First-principles data

Within r²SCAN, BaAsF5 (Pbcm, #57) is found to have a vibrational free energy at 50 K of 42 meV per atom, a vibrational free energy at 100 K of 38 meV per atom, a vibrational free energy at 200 K of 21 meV per atom, a vibrational free energy at 298 K of -6 meV per atom, a vibrational free energy at 600 K of -128 meV per atom and a vibrational free energy at 1000 K of -349 meV per atom.